[r2SCAN+rVV10] HfF4(100), ligand transfer F* + SiI4 → I* + SiFI3, which hands I to a top Hf atom (originally bonded to 6 F), 1.52 nm² cell: Bader charge of the reacting F atom at the transition state = -0.87 e, Bader charge of the reacting Si atom at the transition state = 2.03 e, Bader charge of the reacting I atom at the transition state = -0.42 e